| Crystal | Space group | Method | Hill-averaged shear modulus G$_H$ [GPa] | Young's modulus (Voigt–Reuss–Hill average) [GPa] | Elastic stiffness coefficient c$_{11}$ [GPa] | Elastic stiffness coefficient c$_{12}$ [GPa] | Elastic stiffness coefficient c$_{13}$ [GPa] | Elastic stiffness coefficient c$_{33}$ [GPa] |
|---|---|---|---|---|---|---|---|---|
| platinous sulfide (PtS) | P4$_2$/mmc | PBEsol | 33.84 | 94.40 | 211.0 | 66.23 | 139.9 | 327.1 |